{"compound": "RbKAuSb", "space_group": "P21/m", "system": "Ba substituting for Rb, 1 in 8", "method": "r²SCAN+D3(BJ)", "substitution energy E_sub [eV]": -0.07}
{"compound": "C4 Mo3 Ta3", "space_group": "P4mm", "system": "neutral Vac_Ta center (site 2 of 3), 40 atoms/cell", "method": "r2SCAN", "mean radial displacement of the defect's first coordination shell (positive outward) [angstrom]": -0.021, "greatest distance moved by any host atom [angstrom]": 0.190}
{"compound": "Al1 As4 Ga5 N2", "space_group": "Cm", "system": "Ge_As center (site 4 of 4), substitution level 1/12", "method": "HSE06", "DOS within ~0.4 eV of E_F [states/eV per atom]": 0.064}
{"compound": "ordered Mg0.5Hg0.5S(1 0 0) surface", "space_group": "Pna21", "system": "7.1 Å thick film", "method": "TASK", "VBM depth below vacuum [eV]": 6.33}
{"compound": "SrAg2Te2", "space_group": "I4/mmm", "method": "HSE06", "calculated largest energy gap near the Fermi level [eV]": 1.263, "calculated energy gap between occupied and unoccupied states [eV]": 1.263}
{"compound": "Hf4 N4 V1(1 0 0) surface", "space_group": "I4/m", "system": "13.8 Å thick film", "method": "r2SCAN", "DOS within ~0.2 eV of E_F [states/eV per atom]": 0.434}
{"compound": "Sn3Ge2", "space_group": "Imma", "method": "LDA", "average volume per atom [A^3/atom]": 28.4}
{"compound": "Ba2 Fe1 Ge2 O7", "space_group": "P-421m", "system": "Al_Ge center, substitution level 1/8", "method": "HSE06", "calculated largest energy gap near the Fermi level [eV]": 1.670, "calculated energy gap between occupied and unoccupied states [eV]": 0.131, "total magnetic moment per cell [Bohr magnetons]": 17, "largest on-site spin moment [Bohr magnetons]": 3.762}
{"compound": "O3 Sn2", "space_group": "R-3", "system": "isolated sheet, 1L", "method": "r²SCAN+rVV10", "CBM depth below vacuum [eV]": 2.48}
{"compound": "HfZrSbAs", "space_group": "P63mc", "system": "neutral Sb vacancy, 32-atom cell", "method": "optB86b-vdW", "DOS within ~0.4 eV of E_F [states/eV per atom]": 0.416}
{"compound": "As3 Ca2 Pd6", "space_group": "P31m", "system": "Sc_Ca center, substitution level 1/6", "method": "HSE06", "substitution energy E_sub [eV]": 0.27}
{"compound": "As1 Cu1 Pd6(1 0 0) surface", "space_group": "I4/mmm", "system": "4.0 Å thick film", "method": "PET-MAD-S 1.6 (machine-learned potential)", "surface formation energy [J/m^2]": 1.34}
{"compound": "B20 RuGe", "space_group": "P213", "system": "Se_Ru center, substitution level 1/16", "method": "r2SCAN", "cell parameter a [angstrom]": 4.885, "avg. dopant–NN distance (13 neighbors) [angstrom]": 2.861, "ΔV_atom/V_atom [%]": 1.901}
{"compound": "N1 O1 Ti6", "space_group": "R-3", "method": "rMS-RPBEl", "DOS within ~0.4 eV of E_F [states/eV per atom]": 0.670}
{"compound": "Dy2 Ir1 Ru3 Si4", "space_group": "C222", "method": "PBEsol+DMFT", "largest long-lived d-shell local moment in the paramagnetic state [Bohr magnetons]": 0.082, "largest instantaneous d-shell magnetic moment [Bohr magnetons]": 1.419, "mass enhancement factor": 1.056}
{"compound": "As4 Bi1 La6 Sb1", "space_group": "C2", "method": "PBEsol", "average volume per atom [A^3/atom]": 30.4}
{"compound": "Au2 In2 Sb1 Sn1", "space_group": "P-4m2", "method": "r2SCAN", "cell parameter a [angstrom]": 4.729, "c lattice constant [angstrom]": 6.669}
{"compound": "H3 Mg1 Ni2", "space_group": "Cmce", "method": "r2SCAN", "ΔH_f [eV per atom]": -0.21}
{"compound": "LaPd6Te2", "space_group": "I4mm", "system": "(100) surface, 8.2 Å film", "method": "r2SCAN", "DOS within ~0.2 eV of E_F [states/eV per atom]": 0.554}
{"compound": "Al3 Ga2 Zn2(1 0 0) surface", "space_group": "C2/m", "system": "5.7 Å thick film", "method": "HSE03", "calculated energy band gap [eV]": 0.00}
{"compound": "Bi2 Hg1 Sn2(1 0 0) surface", "space_group": "P4/mbm", "system": "8.6 Å thick film", "method": "HSEsol+SOC", "calculated energy band gap [eV]": 0.00}
{"compound": "Cu4 Pt3(11-20) surface", "space_group": "R3m", "system": "4.0 Å thick film", "method": "HISS", "electron work function [eV]": 4.80}
{"compound": "WCr", "system": "(001) film, about 12 Å thick", "method": "r2SCAN", "electron work function [eV]": 4.30}
{"compound": "Ge5 Si8 Sn1", "space_group": "Cm", "method": "r2SCAN", "cell parameter a [angstrom]": 17.26, "unit cell dimension b [angstrom]": 3.955, "c lattice constant [angstrom]": 9.685}